At the DFT-PBE level, trigonal CNbTa (P3m1, No. 156) (uniaxial strain ε = +1.2% along [1-100]) shows an average Poisson strain of -0.317 %.
According to DFT (LDA), monoclinic ruthenium(VIII) oxide (C2/c, No. 15) (pressure: 6 GPa) (remark: doubtful) has a hole effective mass (harmonic mean over directions) of 1.275 mₑ.
According to DFT (LDA), trigonal Hf<sub>3</sub>S<sub>4</sub>Se<sub>2</sub> (P-3m1, No. 164) (-1% isotropic strain within the (0001) plane) has an elastic strain energy of 2.436 meV/atom and a mean in-plane stress (negative in compression) of -1.687 GPa.
At the WC level, a 2D form of gold monobromide (+3% in-plane uniaxial strain perpendicular to the shortest lattice vector) shows a calculated E<sub>g</sub> of 1.9 eV.
At the MS2 level, SrTiNi2Sb2 (R3m) (remark: doubtful: it includes the strain energy of another functional's geometry) shows an E<sub>form</sub> of -0.6 eV per atom.
At the PET-OMAD-S (machine-learned potential) level, tetragonal Ag<sub>2</sub>KS<sub>4</sub>Sb (I-42m, No. 121) shows an E<sub>form</sub> of -0.4 eV per atom.
According to DFT-HSE06, Ba2CaZr3O9 (Cmmm) (on the lattice of Ba2CaTi3O9) has a calculated E<sub>g</sub> of 5.0 eV.
According to MACE-MPA-0 (machine-learned potential), Y2ZrO5 (Cmcm) has a volume of 16 Å3/atom.
According to DFT-r2SCAN, cubic dinickel phosphide (Fm-3m, No. 225) has a calculated E<sub>g</sub> of 0.0 eV. In the lab, Ni2P (P-62m) shows a band gap of 0 eV (metallic, no gap).
At the DFT-PBEsol level, orthorhombic F<sub>14</sub>GeSiTl<sub>6</sub> (Cmmm, No. 65) (pressure: 3 GPa) shows a CBM effective mass of 0.47 mₑ.
At the RPBE level, Cd2SiO4 (I4/mmm) (remark: doubtful: it includes the strain energy of another functional's geometry) shows an E<sub>form</sub> of -1.4 eV per atom.
At the DFT-PBE level, orthorhombic CdHgSeTe (Pmm2, No. 25) shows an E<sub>form</sub> of -0.3 eV per atom.
At the DFT-PBE level, monoclinic Nb<sub>2</sub>O<sub>8</sub>TaV (P2/m, No. 10) shows a unit cell dimension a of 4.836 Å, a cell length c of 9.693 Å, a mass per unit volume of 6.449 g/cm³, an average nearest-neighbour interatomic distance of 1.974 Å and an angle β between the conventional lattice vectors a and c of 90.04 degrees.
According to PET-MAD-S 1.6 (machine-learned potential), orthorhombic silicon dioxide (Ima2, No. 46) (uniaxial strain ε = +0.75% along [100]) has an elastic strain energy of 0.061 meV/atom and a uniaxial stress (tension positive) of 0.165 GPa.
According to SCAN, NiHgF3 (Pm-3m) (no spin) has an electronic DOS in a window of about ±0.4 eV centered on the Fermi energy of 0.722 states/eV per atom.
According to SevenNet-0 (machine-learned potential), monoclinic NbP<sub>2</sub>Ta (Pc, No. 7) (-0.75% isotropic strain within the (001) plane) has an elastic strain energy of 1.886 meV/atom and a mean in-plane stress (negative in compression) of -2.494 GPa.